CH<sub>2</sub>NC/Mo(111) by rev-vdW-DF2 → shortest bond from adsorbate C to surface Mo 2.15 Å, shortest bond from adsorbate N to surface Mo 2.16 Å, longest C-N bond length within the adsorbate 1.42 Å, C-H bond length within the adsorbate 1.10 Å